DFT results

According to r2SCAN meta-GGA, La<sub>2</sub>GdMg<sub>3</sub>Rh<sub>2</sub>Pt (space group Amm2) has a field gradient Vzz (Pt) of 9.23 ×10²¹ V/m² and a field gradient's asymmetry (Pt) of 0.57. At the r2SCAN+rVV10 level, K<sub>2</sub>Au<sub>2</sub>Se<sub>3</sub> (space group C2/c) shows a field gradient Vzz (Au) of -49.8 ×10²¹ V/m² and a field gradient's asymmetry (Au) of 0.02.